Task: estimate the r²SCAN+rVV10 result for monoclinic RbTl$_2$TcBr$_8$ (P2/m).
Answer: average partial charge on rubidium by Bader partitioning 0.86 e, average partial charge on thallium by Bader partitioning 0.76 e, average partial charge on technetium by Bader partitioning 1.40 e and average partial charge on bromine by Bader partitioning -0.47 e

Task: estimate the DFT-r2SCAN result for cubic ScHfRuIr (F$\bar{4}$3m).
Answer: average partial charge on scandium by Bader partitioning 1.60 e, average partial charge on hafnium by Bader partitioning 1.68 e, average partial charge on ruthenium by Bader partitioning -1.24 e and average partial charge on iridium by Bader partitioning -2.04 e